DFT results

compound & space group & functional & λ$_{ep}$ & electronic mean free path ℓ at 300 K [nm] \\
\hline
intermetallic LaYPdCu & Amm2 & r2SCAN & 0.515 & 4.190 \\